Computed values

rVV10 predicts that ordered HfS1.25Te0.75 (space group Pm) has a density of states within about 0.4 eV of the Fermi level of 0.152 states/eV per atom.
r²SCAN gives a neutral vanadium-on-Zr antisite defect in Mn4VZr (space group F-43m) (cell size N_atoms = 24) (remark: doubtful) a density of states within about 0.4 eV of the Fermi level of 0.863 states/eV per atom, a spin polarisation near the Fermi level of 4.98 %, a net spin moment of the cell of 22.61 μB and a largest spin moment on one atom of 2.695 μB.
GGA-PBEsol predicts that the neutral point defect V_{C} (4-fold site) in WSiC2 (space group R3m) (cell size N_atoms = 28) has a density of states within about 0.4 eV of the Fermi level of 0.403 states/eV per atom.
HISS gives Ca substituting for Y (next to 6 Ag and 4 Au) in Y2AuAg3 (space group P4mm) (1 in 8) a density of states within about 0.4 eV of the Fermi level of 0.297 states/eV per atom.
HSE06 gives the neutral point defect V_{Ge} in IrPtBaGe2 (space group I-4m2) (cell size N_atoms = 25) a density of states within about 0.4 eV of the Fermi level of 0.266 states/eV per atom.
SG4 gives Ti5GeSb2 (space group C2/c) a density of states within about 0.4 eV of the Fermi level of 0.899 states/eV per atom.
optB88-vdW predicts that A15 IrCr3 has a density of states within about 0.4 eV of the Fermi level of 1.417 states/eV per atom.
GGA-PBEsol predicts that Nb13PtB14 (space group C2) has a density of states within about 0.4 eV of the Fermi level of 0.315 states/eV per atom.
HSE12s predicts that the neutral point defect V_{Pt} (site 1 of 4) in ZnPt8Sr3 (space group Cm) (cell size N_atoms = 36) has a density of states within about 0.4 eV of the Fermi level of 0.375 states/eV per atom.
HSE06 gives Co2IrSc4 (space group R-3m) a density of states within about 0.4 eV of the Fermi level of 0.506 states/eV per atom.
r²SCAN gives the point defect Cu_{Mn} in FeMnBaAs2 (space group I-4m2) (1/5 substitution) a density of states within about 0.4 eV of the Fermi level of 0.570 states/eV per atom, a spin polarisation near the Fermi level of -10.55 %, a net spin moment of the cell of 32.43 μB and a largest spin moment on one atom of 3.910 μB.
GGA-PBEsol predicts that the neutral point defect V_{Al} (site 1 of 4) in ordered Sr0.75Ca0.25Al2 (space group P3m1) (cell size N_atoms = 36) has a density of states within about 0.4 eV of the Fermi level of 0.499 states/eV per atom.
HSE06 gives In2PdHf6 (space group P-62m) a density of states within about 0.4 eV of the Fermi level of 0.649 states/eV per atom.
BEEF-vdW predicts that the point defect Hf_{V} in VTa2Si2 (space group P4/mbm) (1/6 substitution) has a density of states within about 0.4 eV of the Fermi level of 0.628 states/eV per atom.
optPBE-vdW predicts that TiPt2Se3Te3 (space group P3m1) has a density of states within about 0.4 eV of the Fermi level of 0.485 states/eV per atom, a spin polarisation near the Fermi level of 23.71 % and a largest spin moment on one atom of 0.331 μB.
HSE06 predicts that the neutral point defect V_{Ba} in TaBa2O4 (space group I4/mmm) (cell size N_atoms = 35) has a density of states within about 0.4 eV of the Fermi level of 0.202 states/eV per atom.
OFR2 predicts that the point defect P_{C} in ScB2C (space group Pmma) (1/8 substitution) has a density of states within about 0.4 eV of the Fermi level of 0.235 states/eV per atom.
HSE06 gives NiPt2Hf (space group P4/mmm) a density of states within about 0.4 eV of the Fermi level of 0.153 states/eV per atom.
r²SCAN predicts that the neutral point defect V_{Bi} (11-fold site) in Bi3Pt2Mg8 (space group Cmmm) (cell size N_atoms = 26) has a density of states within about 0.4 eV of the Fermi level of 0.315 states/eV per atom.
r2SCAN+SOC predicts that a neutral P vacancy in Y2Rh5P2 (space group P4/mmm) (36-atom cell) has a density of states within about 0.4 eV of the Fermi level of 0.548 states/eV per atom.
GGA-PBEsol predicts that the point defect Ni_{Rh} in Rh3BaB2 (space group P6/mmm) (1/18 substitution) has a density of states within about 0.4 eV of the Fermi level of 0.343 states/eV per atom.
GGA-PBEsol predicts that Sb substituting for Cu in Pt7Cu (space group Fm-3m) (1 in 4) (remark: doubtful) has a density of states within about 0.4 eV of the Fermi level of 1.092 states/eV per atom.
r2SCAN+D3(BJ) predicts that the neutral point defect V_{La} in Al2Ga2YLa (space group P-3m1) (cell size N_atoms = 24) has a density of states within about 0.4 eV of the Fermi level of 0.534 states/eV per atom.
GGA-PBEsol predicts that the point defect H_{N} in TaN (space group P-62m) (1/18 substitution) has a density of states within about 0.4 eV of the Fermi level of 0.179 states/eV per atom.
r²SCAN gives the neutral point defect Ga_{Pt} in Ga2Zn2Pt2Sc (space group R-3m) (cell size N_atoms = 28) a density of states within about 0.4 eV of the Fermi level of 0.365 states/eV per atom.
TM gives C16 CuAl2 a density of states within about 0.4 eV of the Fermi level of 0.342 states/eV per atom.
MS-PBEl predicts that TiNb2N3 (space group P-6m2) has a density of states within about 0.4 eV of the Fermi level of 0.436 states/eV per atom.
r²SCAN predicts that Fe2Pd8Al (space group C2/m) has a density of states within about 0.4 eV of the Fermi level of 0.575 states/eV per atom, a spin polarisation near the Fermi level of -45.77 % and a largest spin moment on one atom of 3.510 μB.
mBEEF predicts that the point defect Se_{S} in Cu3AsS4 (space group P-43m) (1/16 substitution) has a density of states within about 0.4 eV of the Fermi level of 0.359 states/eV per atom.
r2SCAN+D3(BJ)-ATM+SOC predicts that AlGaTa4C2 (space group P-6m2) has a density of states within about 0.4 eV of the Fermi level of 0.319 states/eV per atom.
rVV10 predicts that the point defect Sc_{Zr} in ordered Zr0.5Ti0.5Se2 (space group P2/m) (1/4 substitution) has a density of states within about 0.4 eV of the Fermi level of 0.232 states/eV per atom.
HSE06 predicts that Pd substituting for Nb in Nb3Se4 (space group P63/m) (1 in 12) has a density of states within about 0.4 eV of the Fermi level of 0.271 states/eV per atom.